Computed values

Q: What does r²SCAN give for Ga8Cu3Lu3 (No. 71) (relaxed using the r2SCAN functional, a the shortest axis and c the longest)?
A: The ρ₀λ product along a (constant mean free path approximation) is 23.3 ×10⁻¹⁶ Ω m², the ρ₀λ product along b (constant mean free path approximation) is 21.1 ×10⁻¹⁶ Ω m², the product of bulk resistivity and electron mean free path for current along c, with constant mean free path is 33.4 ×10⁻¹⁶ Ω m² and the ρ_0λ from the directionally averaged conductivity in the constant-mean-free-path approximation is 25.0 ×10⁻¹⁶ Ω m².

Task: estimate the harmonic transition-state theory on optB88-vdW//rev-vdW-DF2 result for the reaction Co(EtCp)* + O* → Co* + cyclo[C(CH2CH3)(O)CHCHCHCH]* on Co(0001) (remark: the same calculation in rev-vdW-DF2 missed its lab check on barriers; a lower path, on which other bonds change too, may exist).
Answer: log10(k_f/s⁻¹) at 200 °C, per site at unit coverages -9.6, log10(k_f/s⁻¹) at 300 °C, per site at unit coverages -5.8, log10(k_f/s⁻¹) at 400 °C, per site at unit coverages -3.1 and log₁₀(k_−1/s⁻¹), reverse step, per site with θ = 1 for each reacting adsorbate, T = 300 °C 7.3

Q: What does r2SCAN+rVV10 give for the reaction HfCl4 → HfCl3* + Cl* at a full inhibitor layer of butanal (bound by butanal → C4H7O* + H*; 3.8 per nm²), less one molecule per cell, on bare C54-TiSi2(001) (1.57 nm² cell) (remark: other bonds change too; the inhibitors move aside, over an unknown barrier; the slab has a lower form)?
A: The Hf–Cl distance between the reacting atoms in the transition state is 3.38 angstrom and the Cl–Ti distance between the reacting atoms in the transition state is 2.31 angstrom.

Q: What does r2SCAN+rVV10 give for a surface O atom (bonded to Zn and Ga, and to B of the adsorbate; 0.5 Å below the adsorbate-free surface's top heavy atom) beside intact adsorbed BF3 on amorphous InGaZnO4 with 6.9 OH per nm² (coverage 0.86 per nm²) (remark: one small patch, and a learned potential made the glass; the surface is metastable, as it has a lower form; partly dissociated, with a bond stretched by over 18%; a bond of the surface opens)?
A: The d(O–Zn) is 1.91 angstrom, the d(O–Ga) is 1.96 angstrom and the r(O_surf–B_ads) is 1.42 angstrom.

Q: What does PBE0-D3(BJ)//ωB97X-D3(BJ) give for gaseous Hacnac (name: 4-methylamino-3-penten-2-one)?
A: The ionization energy without geometry relaxation is 7.75 eV and the adiabatic ionization potential is 7.54 eV.

Task: estimate the r2SCAN + a Boltzmann size-effect model result for Mo2CoB2 (Immm) ((011) top surface, current in that plane and perpendicular to [100], single crystal with fully diffuse surfaces) (remark: not checked against measurements; its bulk resistivity comes from a calculation that missed its lab check).
Answer: thin-film resistivity at 295 K and 5 nm thickness 36.1 μΩ cm, thin-film resistivity at 295 K and 10 nm thickness 29.9 μΩ cm and thin-film resistivity at 295 K and 20 nm thickness 26.6 μΩ cm

Q: What does ωB97M-V//ωB97X-D3(BJ) give for the gas-phase dissociative ionization e⁻ + BMe2(NH2) → BMe(NH2)⁺ + CH3 + 2 e⁻ (remark: not checked against measurements)?
A: The thermodynamic threshold (T = 0 K) is 10.43 eV.

Task: estimate the HISS result for an O vacancy near the HfO2/SiO2/Si0.5Ge0.5(001) interface (Si0.5Ge0.5 strained to Si) (2.2 Å into the amorphous SiO2 from interface 1, the upper (001) face of Si0.5Ge0.5 against SiO2, at a site bonded to 2 Si, Fermi level at the VBM of Si0.5Ge0.5, against O2 molecules) (remark: one site in one model; not checked against measurements).
Answer: formation energy, charge state 0 5.86 eV

Q: What does ωB97M-V without VV10//ωB97X-D3(BJ) give for gaseous Mn(MeCp) (name: (methylcyclopentadienyl)manganese) (remark: not checked against measurements)?
A: The average static electronic dipole polarizability is 16.4 Å³.

Q: What does ωB97M-V/SMD//B3LYP-D4 give for the Si–O bond-breaking reaction of the SiO2 model cluster Si(OSiH3)(OH)2-OSiH3 with AcOH in water (extra explicit waters: 3, etchant: 1 M, mechanism: associative) (remark: this method missed its lab check; the change with temperature is unreliable)?
A: The activation free energy at 80 °C (largest rise from the reactants or any earlier minimum) is 90.0 kJ/mol and the log10(k_Eyring/s⁻¹) per bond at 80 °C with 1 mol/L etchant is -0.4.

Q: What does scalar-relativistic r2SCAN give for the isolated neutral Ga–Ba diatomic system (lowest-lying state found, measured from the free-atom dissociation limit) (remark: not checked against measurements)?
A: The interaction energy at a separation of 1.3 Å is 57.75 eV, the interaction energy at a separation of 1.4 Å is 39.68 eV, the interaction energy at a separation of 1.5 Å is 27.27 eV, the interaction energy at a separation of 1.6 Å is 18.71 eV, the interaction energy at a separation of 1.8 Å is 8.647 eV and the interaction energy at a separation of 2 Å is 3.718 eV.

Q: What does r²SCAN give for the 30° Shockley partial dislocation in ZnTe (No. 216) (Burgers vector 1/6⟨112⟩, line along ⟨110⟩, glide plane (111), core structure: glide set, unreconstructed, dipole array with cores 20 Å apart) (remark: not checked against measurements)?
A: The smallest bond angle in the tellurium-core dislocation structure is 85 °, the largest bond angle in the Te core is 134 °, the min. ΔV_Voronoi/V_bulk, Te core is -2.5 % and the maximum Voronoi volumetric strain of an atom at the Te core, relative to bulk is 10.7 %.

Task: estimate the HSE06 at r2SCAN's lattice result for a H–C defect pair (H_{i}–C_{O}) in ordered Hf0.5Zr0.5O2 (No. 7) (polar orthorhombic phase, Hf and Zr in alternate (001) planes, charge -3, at a 4-fold site of O, C1 symmetry, local vibrational mode: the 3rd highest of 4) (remark: the structure may be metastable in r2SCAN).
Answer: harmonic vibrational frequency 1082 cm⁻¹

Q: What does r²SCAN give for NiSi (No. 62) (isostructural with MnP, axes chosen so that b < a < c, pulled parallel to [101], only the axial stress nonzero) (remark: past the peak, where the crystal may have given way)?
A: The d(Ni–Ni) (most elongated Ni–Ni bond, tensile strain ε = 4.1%) is 2.743 angstrom.

Q: What does HSE give for a Ga dangling bond (backed by two As and one O) near the interface of Al2O3 on Ga-terminated GaAs(001) (0.5 Å into the GaAs from interface 2, the lower cation-terminated (001) face of GaAs against Al2O3, Fermi level at the VBM of GaAs, against H2 molecules) (remark: one site in one model; not checked against measurements)?
A: The defect formation energy with the hydrogen-passivated site as the starting structure, charge +1 is 0.09 eV, the defect formation energy with the hydrogen-passivated site as the starting structure, charge 0 is 0.96 eV and the defect formation energy with the hydrogen-passivated site as the starting structure, charge -1 is 2.01 eV.

Q: What does r2SCAN+rVV10 give for the reaction Si-H + HBr → Si-Br + H2 of one molecule with one Si-H bond in hydrogenated amorphous silicon nitride (SiN:H) with 20% H (modelled as Si44N62H26) (at one 1.48 Å bond picked as typical, with the attacked Si bonded to 2 H and 2 N, and the leaving H to 1 Si) (remark: this method missed its lab check on reaction energies; the glass is a bond-switching model)?
A: The E(reacted glass) + E(gas-phase by-product) − E(pristine glass) − E(gas-phase reactant) is -0.17 eV.